crystal & space group & system & functional & remark & result \\
\hline
Ti$_{3}$Si$_{4}$C$_{7}$ & R3m, no. 160 & - & HSEsol & - & theoretical maximum gap around the Fermi energy 1.488 eV; theoretical energy gap between occupied and unoccupied states 1.488 eV \\
Tl2PdCl3Br & Amm2 & Se substituting for Br, 1 in 4 & HSE06 & - & theoretical energy gap between occupied and unoccupied states 0.942 eV; net μ$_{spin}$ per cell 1 Bohr magnetons; maximum local spin moment 0.457 Bohr magnetons \\
V6Au & R-3 & (10-10) surface, 6.4 Å film & r²SCAN & - & γ$_{surf}$ 2.49 J/m^2 \\
NbMo$_{2}$S$_{2}$Se$_{4}$ & Cm, no. 8 & two-dimensional crystal, thickness 1 layer & r2SCAN+D3(BJ) & - & formation energy from the elements -0.83 eV per atom \\
Hg2ZnS3 & Cmc21 & (010) surface, 7.0 Å film & HSEsol & - & theoretical band-gap energy 1.97 eV \\
NiTeO$_{4}$ & P2$_{1}$/c, no. 14 & N substituting for O (NO) (next to 2 Ni and 1 Te), 1 out of 24 & r²SCAN & - & a 5.531 Å; unit cell dimension b 4.658 Å; cell parameter along the c axis 5.577 Å; average distance from the impurity site to the 3 nearest atoms 1.964 Å; relative change in volume per atom 0.308 % \\
ScMo5 & C2/m & (100) surface, 19.1 Å film & MACE-MPA-0 (machine-learned potential) & - & γ$_{surf}$ 3.13 J/m^2 \\
CaZn3Ge2 & C2/m & (100) surface, 14.4 Å film & vdW-DF3-opt2 & doubtful: it includes the strain energy of another functional's geometry & γ$_{surf}$ 0.93 J/m^2 \\
Ca$_{3}$PbCu$_{4}$As$_{4}$F$_{4}$ & I4mm, no. 107 & - & r²SCAN & - & V/N 17.0 Å3/atom \\
Nb$_{4}$InTe$_{4}$Se$_{4}$(001) slab & F$\bar{4}$3m, no. 216 & 5.5 Å slab & HSE06 & - & theoretical band-gap energy 0.00 eV \\
Hf$_{4}$Se & I$\bar{4}$2d, no. 122 & - & BEEF-vdW & - & density of states N(E) averaged over approximately E$_{F}$ ± 0.2 eV 0.352 states/eV per atom \\
Mn2AlSi & P4/mmm & - & r2SCAN+rVV10 & - & density of states N(E) averaged over approximately E$_{F}$ ± 0.4 eV 0.673 states/eV per atom; degree of spin polarisation around E$_{F}$ -71.66 %; maximum local spin moment 1.442 Bohr magnetons \\
K$_{2}$TiO$_{3}$ & Cmcm, no. 63 & - & r2SCAN+D3(BJ)-ATM & - & theoretical maximum gap around the Fermi energy 4.059 eV; theoretical energy gap between occupied and unoccupied states 4.059 eV \\
VRhMn$_{2}$Se$_{8}$ & P$\bar{1}$, no. 2 & - & r2SCAN+rVV10 & - & density of states N(E) averaged over approximately E$_{F}$ ± 0.4 eV 0.437 states/eV per atom; degree of spin polarisation around E$_{F}$ 46.89 %; maximum local spin moment 3.304 Bohr magnetons \\
ordered TiIn$_{0.5}$Ga$_{0.5}$ & P4/mmm, no. 123 & - & GGA-PBEsol & - & formation energy from the elements -0.38 eV per atom \\
sudovikovite (PtSe$_{2}$) & - & Zr substituting for Pt (ZrPt), 1 out of 9 & MS1 & doubtful: it includes the strain energy of another functional's geometry & substitution energy E$_{sub}$ -2.40 eV \\